Computed values

We ran DFT-r2SCAN on a neutral In vacancy (site 2 of 2) in In2GaSb3 [P3m1, No. 156] (24-atom host supercell) and found that its mean outward relaxation of the nearest neighbours around the defect is -0.346 Å and its displacement d_max of the most displaced host atom is 0.387 Å.
We ran PBE+D3(BJ) on a neutral S vacancy (site 2 of 3) in Mo2S3Se [Pmn2_1, No. 31] (24-atom host supercell) and found that its mean outward relaxation of the nearest neighbours around the defect is -0.024 Å and its displacement d_max of the most displaced host atom is 0.050 Å.
We ran DFT-PBEsol on a neutral Si vacancy in Rh3Si2 [P-3m1, No. 164] (biaxially strained by -1% in the (0001) plane, cell of 30 atoms) and found that its mean outward relaxation of the nearest neighbours around the defect is -0.030 Å and its displacement d_max of the most displaced host atom is 0.074 Å.
When a neutral Al vacancy (site 3 of 3) in Ga3Al3NAs5 [Pmm2, No. 25] (24-atom host supercell) is calculated with DFT-PBE, the mean outward relaxation of the nearest neighbours around the defect is -0.146 Å and the displacement d_max of the most displaced host atom is 0.194 Å.
We ran DFT-PBE on neutral antisite Mn on the Co sublattice in Nb2MnCoSb2 [R3m, No. 160] (24-atom host supercell) and found that its mean outward relaxation of the nearest neighbours around the defect is -0.016 Å and its displacement d_max of the most displaced host atom is 0.031 Å.
When a neutral N vacancy (site 2 of 8) in GeSi5N8 [Pm, No. 6] (28-atom host supercell) is calculated with DFT-r2SCAN, the mean outward relaxation of the nearest neighbours around the defect is -0.092 Å and the displacement d_max of the most displaced host atom is 0.427 Å.
When a neutral S vacancy in TaWSSe3 [P3m1, No. 156] (24-atom host supercell) is calculated with r2SCAN+D3(BJ), the mean outward relaxation of the nearest neighbours around the defect is -0.027 Å and the displacement d_max of the most displaced host atom is 0.041 Å.
We ran DFT-PBEsol on a neutral In vacancy (site 3 of 4) in In4GaAlN6 [P3m1, No. 156] (36-atom host supercell) and found that its mean outward relaxation of the nearest neighbours around the defect is 0.099 Å and its displacement d_max of the most displaced host atom is 0.168 Å.
When the neutral vacancy in Co [I4/mmm, No. 139] (biaxially strained by +2.4% in the (001) plane, cell of 27 atoms) is calculated with DFT-PBE, the mean outward relaxation of the nearest neighbours around the defect is 0.001 Å and the displacement d_max of the most displaced host atom is 0.045 Å.
We ran DFT-PBE on a neutral Ni vacancy in PtNi2 [P-3m1] (27-atom cell) and found that its mean outward relaxation of the nearest neighbours around the defect is -0.020 Å and its displacement d_max of the most displaced host atom is 0.049 Å.
When a neutral Mo vacancy in MoP [P3m1, No. 156] (biaxially strained by +2.4% in the (0001) plane, cell of 36 atoms) is calculated with DFT-PBEsol, the mean outward relaxation of the nearest neighbours around the defect is -0.036 Å and the displacement d_max of the most displaced host atom is 0.043 Å.
When a neutral N vacancy (site 4 of 6) in GaAlN2 [P3m1] (48-atom cell) is calculated with DFT-PBE, the mean outward relaxation of the nearest neighbours around the defect is -0.068 Å and the displacement d_max of the most displaced host atom is 0.078 Å.
When a neutral Nb-on-W antisite in NbWSe4 [P-6m2] (24-atom cell) is calculated with r2SCAN+rVV10, the mean outward relaxation of the nearest neighbours around the defect is 0.034 Å and the displacement d_max of the most displaced host atom is 0.034 Å.
We ran DFT-PBEsol on a neutral Ti-on-Ga antisite (site 2 of 2) in D022-TiGa3 [I4/mmm] (36-atom cell) and found that its mean outward relaxation of the nearest neighbours around the defect is -0.005 Å and its displacement d_max of the most displaced host atom is 0.094 Å.
We ran DFT-PBE on a neutral O vacancy (next to 2 Ge) in GeSiN2O [Cm] (30-atom cell) and found that its mean outward relaxation of the nearest neighbours around the defect is -0.264 Å and its displacement d_max of the most displaced host atom is 0.297 Å.
We ran DFT-PBE on a neutral Mo vacancy (site 2 of 2) in MoN [P6_3/mmc, No. 194] (32-atom host supercell) and found that its mean outward relaxation of the nearest neighbours around the defect is 0.008 Å and its displacement d_max of the most displaced host atom is 0.094 Å.
When a neutral Li-on-Mn antisite in LiMn2Se4 [I41/amd] (28-atom cell) is calculated with DFT-PBE, the mean outward relaxation of the nearest neighbours around the defect is 0.128 Å and the displacement d_max of the most displaced host atom is 0.234 Å.
We ran DFT-r2SCAN on neutral antisite Pb on the Br sublattice in laurionite-type HPbOBr (32-atom host supercell) and found that its mean outward relaxation of the nearest neighbours around the defect is 0.108 Å and its displacement d_max of the most displaced host atom is 0.145 Å.
We ran DFT-PBEsol on a neutral Se-on-S antisite in Cd2SSe [P3m1] (36-atom cell) and found that its mean outward relaxation of the nearest neighbours around the defect is 0.086 Å and its displacement d_max of the most displaced host atom is 0.100 Å.
We ran DFT-PBE on a neutral Ga vacancy (site 2 of 4) in Ga4Al4As3Sb5 [P1, No. 1] (32-atom host supercell) and found that its mean outward relaxation of the nearest neighbours around the defect is -0.224 Å and its displacement d_max of the most displaced host atom is 0.538 Å.
We ran DFT-PBE on a neutral Pd-on-Ge antisite (next to 3 Ir, 1 Ni and 5 Pd) in IrPd2NiGe2 [P21/m] (24-atom cell) and found that its mean outward relaxation of the nearest neighbours around the defect is 0.073 Å and its displacement d_max of the most displaced host atom is 0.473 Å.
We ran r2SCAN+D3(BJ) on a neutral Th vacancy in ThTe2I2 [C2/m, No. 12] (30-atom host supercell) and found that its mean outward relaxation of the nearest neighbours around the defect is -0.205 Å and its displacement d_max of the most displaced host atom is 1.722 Å.
We ran DFT-PBEsol on a neutral Mg vacancy in B4 MgO (36-atom host supercell) and found that its mean outward relaxation of the nearest neighbours around the defect is 0.231 Å and its displacement d_max of the most displaced host atom is 0.317 Å.
When a neutral As vacancy (site 3 of 6) in In5AlAs6 [P3m1, No. 156] (36-atom host supercell) is calculated with DFT-r2SCAN, the mean outward relaxation of the nearest neighbours around the defect is -0.114 Å and the displacement d_max of the most displaced host atom is 0.818 Å.